DFT results

Task: estimate the GGA-PBEsol result for BiIn2Se in Fddd.
Answer: DOS near E_F (about ±0.4 eV) 0.329 states/eV per atom